DFT results

Compound & System & Functional & Result \\
\hline
diamond cubic silicon & Mo on a lattice site, charge -1, spin 1/2, about D2d symmetry, nucleus: Si with 3 Si at 2.35 to 2.36 Å and 1 Mo at 2.41 Å, 2.41 Å from the atom with the most spin, mean of 4 alike & r2SCAN on HSE06 geometries & Voronoi spin population of the atom 0.002 electrons \\
4H-silicon carbide & defect pair of a C-site vacancy and F on the C site, 4H polytype, charge 0, spin 1/2, on the quasi-cubic site of C and the quasi-cubic site of C, about C1 symmetry, nucleus: Si with 3 C at 1.83 to 1.86 Å, with the most spin & HSE & Voronoi spin population of the atom 0.435 electrons; site-projected net spin of s character (PAW sphere) 0.037 electrons; net p-electron spin within the atom's projector augmented-wave sphere 0.185 electrons \\